Task: estimate the r²SCAN result for the lutetium lanthanum ruthenium silicide LuLaRu6Si4 (P6/mmm) (-2% (0001) biaxial strain).
Answer: relative change in the (0001) interplanar spacing 1.707 %

Task: estimate the GGA-PBE result for WMo3N4 (P-3m1) (+3% biaxial strain in the (0001) plane).
Answer: relative change in the (0001) interplanar spacing -1.667 %

Q: What does r²SCAN give for Sn2GeSi7 (R3m) (-1.5% (0001) biaxial strain)?
A: The relative change in the (0001) interplanar spacing is 0.637 %.

Task: estimate the PBE+D3(BJ) result for the molybdenum tungsten sulfide MoWS4 (P-6m2) (+1% (0001) biaxial strain).
Answer: relative change in the (0001) interplanar spacing -0.321 %

Q: What does r²SCAN give for Al2Ga6P7As (P3m1) (+0.75% (0001) biaxial strain)?
A: The relative change in the (0001) interplanar spacing is -0.273 %.

Q: What does rev-vdW-DF2 give for 1T-TaSe2 (-2% (0001) biaxial strain)?
A: The relative change in the (0001) interplanar spacing is 1.301 %.

Q: What does GGA-PBE give for Zr3Si3N8 (P-6) (+1.6% (0001) biaxial strain)?
A: The relative change in the (0001) interplanar spacing is -0.882 %.

Task: estimate the PBE+D3(BJ) result for MoWS2Se2 (P-6m2) (+1.5% (0001) biaxial strain).
Answer: relative change in the (0001) interplanar spacing -0.517 %

Task: estimate the PBE+D3(BJ) result for the molybdenum vanadium sulfide MoVS4 (P-6m2) (+2% (0001) biaxial strain).
Answer: relative change in the (0001) interplanar spacing -0.664 %

Q: What does PBE+D3(BJ) give for Bi2Te2Se (R-3m) (-4.5% biaxial strain in the (0001) plane)?
A: The relative change in the (0001) interplanar spacing is 4.981 %.

Task: estimate the GGA-PBEsol result for LaIr3 intermetallic (R-3m) (+1.6% (0001) biaxial strain).
Answer: relative change in the (0001) interplanar spacing -1.163 %

Q: What does r²SCAN give for TiMn2 intermetallic (P63/mmc) (-1.5% (0001) biaxial strain)?
A: The relative change in the (0001) interplanar spacing is 1.536 %.